{"compound": "Cd2As2O7", "system": "(110) film, about 11 Å thick, with Se for the outermost O", "method": "PBE0@PBE", "calculated smallest direct gap [eV]": 3.560}
{"compound": "ordered Sn0.5Ge0.5", "space_group": "F-43m", "method": "r2SCAN", "density of states within about 0.4 eV of the Fermi level [states/eV per atom]": 0.037, "shear modulus (Hill average) [GPa]": 35.87, "Young's modulus (Hill average) [GPa]": 88.37, "elastic constant C11 [GPa]": 89.17, "elastic constant C12 [GPa]": 37.77, "elastic constant C44 [GPa]": 44.86}
{"compound": "HfZr2N4", "space_group": "I-42d", "method": "HSE06@PBE", "calculated band gap [eV]": 2.71}
{"compound": "Na2BiSbO4", "space_group": "C2", "method": "MACE-MPA-0 (machine-learned potential)", "formation energy [eV per atom]": -1.59}
{"compound": "bcc molybdenum(110) surface", "system": "thickness t = 11.0 Å", "method": "PBE", "density of states within about 0.2 eV of the Fermi level [states/eV per atom]": 0.808}
{"compound": "Mg2CdZnCu2O6", "space_group": "Cm", "method": "PBE", "density of states within about 0.4 eV of the Fermi level [states/eV per atom]": 0.436, "spin polarisation near the Fermi level [%]": -67.81, "largest spin moment on one atom [μB]": 0.589, "energy of mixing from Mg2CdZn3O6 and Mg2CdCu3O6 in the Cm structure [meV/atom]": 16.37}
{"compound": "InAlO3", "space_group": "P63/mmc", "system": "neutral aluminum self-interstitial (Al_i), 30-atom host supercell, chemical potentials taken from the elemental phases", "method": "MACE-MPA-0 (machine-learned potential)", "formation energy [eV]": 3.09}
{"compound": "In3Sb3SeTe2S6", "space_group": "Cm", "method": "MACE-MPA-0+D3(BJ) (machine-learned potential)", "shear modulus (Hill average) [GPa]": 16.84, "Young's modulus (Hill average) [GPa]": 43.27, "highest zone-centre vibration of the computed cell [cm⁻¹]": 276.5, "energy of mixing from In3Sb3SeTe8 and In3Sb3SeS8 in the Cm structure [meV/atom]": 19.94, "Poisson's ratio (Hill average)": 0.285}
{"compound": "ordered In0.8Ga0.2P", "space_group": "R3m", "system": "silicon-for-phosphorus substitution (Si_P) (site 4 of 5), 20% Si-doped", "method": "PBEsol", "calculated gap between filled and empty levels [eV]": 0.000}
{"compound": "Nb2CS2", "system": "nitrogen-for-carbon substitution (N_C) in a sheet, 25% N-doped", "method": "PBE", "density of states within about 0.4 eV of the Fermi level [states/eV per atom]": 0.261}
{"compound": "calcium fluoride", "system": "(010) film, around 7 angstroms thick, outermost fluorine swapped out for chlorine", "method": "HSEsol", "electron affinity [eV]": 1.63}
{"compound": "In2AlSb3", "space_group": "P3m1", "system": "neutral aluminum-site vacancy (V_Al), 24-atom host supercell, chemical potentials taken from the elemental phases", "method": "LDA", "formation energy [eV]": 2.05}
{"compound": "In5AlAs6", "space_group": "Cm", "system": "neutral Al interstitial, 36-atom cell, from the pure elements", "method": "PBEsol", "formation energy [eV]": 2.47}
{"compound": "Al3InGa2N6", "space_group": "P1", "method": "PBE", "highest zone-centre vibration of the computed cell [cm⁻¹]": 715.2, "energy of mixing from AlGaN2 and AlInN2 in the Cm structure [meV/atom]": 12.76}
{"compound": "rutile MnF2", "space_group": "P42/mnm", "system": "Cr substituting for Mn, 1 in 8", "method": "PBEsol", "remark": "doubtful: it includes the strain energy of another functional's geometry", "substitution energy [eV]": 0.38}
{"compound": "Hf3ZrV2Re6", "space_group": "P3m1", "method": "TPSS", "remark": "doubtful: it includes the strain energy of another functional's geometry", "energy of mixing from Hf2VRe3 and Zr2VRe3 in the P63/mmc structure [meV/atom]": 0.144}